Computed values

Calculations on FeCsF6 (#148) with r²SCAN+U yield a computed band gap of 2.67 eV.

Calculations on NbRu3B (Pm-3m) (no spin) with r2SCAN meta-GGA yield an enthalpy of formation of -0.29 eV/atom.

Calculations on AuSbTe (#15) with r²SCAN+rVV10 yield an average volume per atom of 27.2 Å^3/atom.

Calculations on Ge5As2Te (#12) with r²SCAN+rVV10 yield a first-step gravimetric O2 capacity of 10.0 %.